r²SCAN predicts that cubic cadmium(II) telluride has an E_form of -0.6 eV/atom. Experimentally, it has a formation enthalpy of -24.33 kcal/mol (ZnS type, 298 K). PBEsol predicts that ordered Mg0.75Zn0.25O (P-6m2) has an E_form of -2.4 eV/atom. SevenNet-0 (machine-learned potential) predicts that Sc2BiAlO6 (R3) has an E_form of -2.8 eV/atom. RPBE gives ordered W0.875Mo0.125 (C2/m) an E_form of 0.0 eV/atom. r²SCAN gives BaAl2B2O7 (R32) an E_form of -3.1 eV/atom. SevenNet-l3i5 (machine-learned potential) gives tetragonal strontium hafnium oxide an E_form of -3.4 eV/atom. Experiment gives SrHfO3 (monoclinic) a formation enthalpy of -1783.6 kJ/mol (298 K). r²SCAN gives scandium orthoaluminate (I4/mcm) (remark: doubtful: it includes the strain energy of another functional's geometry) an E_form of -3.4 eV/atom. PBEsol predicts that Ba2SrTi3O9 (P-3m1) has an E_form of -3.2 eV/atom. PBE predicts that Co3PtSi4 (R3) (remark: doubtful: it includes the strain energy of another functional's geometry) has an E_form of -0.5 eV/atom. PBEsol gives GaAlPSb (I212121) (remark: doubtful: it includes the strain energy of another functional's geometry) an E_form of -0.2 eV/atom. PET-OMAD-S (machine-learned potential) predicts that Pt3Zn7 (Im-3m) has an E_form of -0.2 eV/atom. PBEsol predicts that CoPtAl5 (Cm) has an E_form of -0.4 eV/atom. MACE-MPA-0 (machine-learned potential) predicts that Ba2LaCu2BiO7 (Pmm2) has an E_form of -2.0 eV/atom. PBEsol gives Fe2PtNi (P2/m) (remark: doubtful: it includes the strain energy of another functional's geometry) an E_form of 0.0 eV/atom. r2SCAN+rVV10 predicts that ordered Sn0.5Si0.5C (P-6m2) has an E_form of 1.0 eV/atom. r²SCAN predicts that TaVIr2 (P4/mmm) (remark: doubtful: it includes the strain energy of another functional's geometry) has an E_form of -0.6 eV/atom.